DFT results

RPBE on rescaled rev-vdW-DF2 geometries predicts that subsurface interstitial O under the Al/Ir-terminated IrAl(110) surface (2.0 O atoms/nm², most stable site 2.15 to 4.3 Å deep) (remark: the same calculation in rev-vdW-DF2 missed its lab check on pure metals; a whole plane shifted sideways, so it may depend on the slab's size) has an oxygen absorption energy from H2O gas with release of H2 gas (positive = endothermic) of 3.73 eV and a relative energy (on-surface oxygen taken as zero) of 3.74 eV.

r2SCAN+rVV10 on rescaled rev-vdW-DF2 geometries gives subsurface C_i below the stepped Mo(321) surface (energetically most favourable site up to 2.15 Å into the slab, at 1.8 C atoms per square nanometre) (remark: the same calculation in rev-vdW-DF2 missed its lab check on pure metals) an absorption energy E_abs (C from gaseous CH4 minus 2 H2, negative values exothermic) of 1.97 eV and a relative energy (on-surface carbon taken as zero) of 0.84 eV.

r2SCAN+rVV10 on rescaled rev-vdW-DF2 geometries predicts that subsurface interstitial O under the Ta(110) surface (1.6 O atoms/nm², most stable site 2.15 to 4.3 Å deep) (remark: the same calculation in rev-vdW-DF2 missed its lab check on pure metals) has an oxygen absorption energy from H2O gas with release of H2 gas (positive = endothermic) of -1.78 eV and a relative energy (on-surface oxygen taken as zero) of 1.20 eV.

RPBE on rescaled rev-vdW-DF2 geometries predicts that Cl absorbed interstitially just under the (100) surface of Rh (most stable subsurface site at depths of 2.15 to 4.3 Å, 1.7 Cl per nm²) (remark: the same calculation in rev-vdW-DF2 missed its lab check on pure metals; a host atom moved far off its site) has an E_abs of Cl (gas ref. HCl − 0.5 H2, exothermic negative) of 5.56 eV and a relative energy (on-surface chlorine taken as zero) of 6.52 eV.

BEEF-vdW on rescaled rev-vdW-DF2 geometries gives subsurface interstitial O under the Cu(110) surface (1.8 O atoms/nm², most stable site 2.15 to 4.3 Å deep) (remark: the same calculation in rev-vdW-DF2 missed its lab check on pure metals) an oxygen absorption energy from H2O gas with release of H2 gas (positive = endothermic) of 2.44 eV and a relative energy (on-surface oxygen taken as zero) of 1.67 eV.

rev-vdW-DF2 predicts that subsurface interstitial C under the Ru(10-10) surface (1.4 C atoms/nm², most stable site 2.15 to 4.3 Å deep) (remark: this method missed its lab check on pure metals) has an absorption energy E_abs (C from gaseous CH4 minus 2 H2, negative values exothermic) of 2.72 eV and a relative energy (on-surface carbon taken as zero) of 1.27 eV.

r2SCAN+rVV10 on rescaled rev-vdW-DF2 geometries predicts that interstitially dissolved H in the subsurface region of Al3Sc(111) terminated by Al and Sc (most stable subsurface site at depths of 2.15 to 4.3 Å, 1.1 H per nm²) (remark: the same calculation in rev-vdW-DF2 missed its lab check on pure metals) has a hydrogen absorption energy E_abs referenced to gas-phase 1/2 H2 (negative values are exothermic) of 0.45 eV and a relative energy (on-surface hydrogen taken as zero) of 0.98 eV.

RPBE on rescaled rev-vdW-DF2 geometries predicts that P absorbed interstitially just under the Si-terminated (112) surface of MoSi2 (tetragonal) (most stable subsurface site at depths of 2.15 to 4.3 Å, 1.2 P per nm²) (remark: the same calculation in rev-vdW-DF2 missed its lab check on pure metals; metastable, as a structure with a displaced host atom lies over 1 eV lower) has a solution energy of phosphorus with respect to gaseous PH3 less 3/2 H2 (exothermic negative) of 5.12 eV and a relative energy (on-surface phosphorus taken as zero) of 5.82 eV.

rev-vdW-DF2 predicts that subsurface interstitial B under the Al-terminated θ-CuAl2(001) surface (1.4 B atoms/nm², most stable site 2.15 to 4.3 Å deep) (remark: this method missed its lab check on pure metals) has a solution energy of boron with respect to gaseous BH3 less 3/2 H2 (exothermic negative) of 0.04 eV and a relative energy (on-surface boron taken as zero) of 0.19 eV.

r2SCAN+rVV10 on rescaled rev-vdW-DF2 geometries predicts that interstitially dissolved N in the subsurface region of NiSi(111) terminated by Ni and Si (axes b < a < c, 1.3 N atoms/nm², most stable site 2.15 to 4.3 Å deep) (remark: the same calculation in rev-vdW-DF2 missed its lab check on pure metals) has a solution energy of nitrogen with respect to gaseous NH3 less 3/2 H2 (exothermic negative) of 2.11 eV and a relative energy (on-surface nitrogen taken as zero) of 1.96 eV.

BEEF-vdW on rescaled rev-vdW-DF2 geometries gives subsurface interstitial C under the Ru/Si-terminated CsCl-type RuSi(110) surface (most stable subsurface site at depths of 2.15 to 4.3 Å, 1.4 C per nm²) (remark: the same calculation in rev-vdW-DF2 missed its lab check on pure metals) an absorption energy E_abs (C from gaseous CH4 minus 2 H2, negative values exothermic) of 3.51 eV and a relative energy (on-surface carbon taken as zero) of 1.05 eV.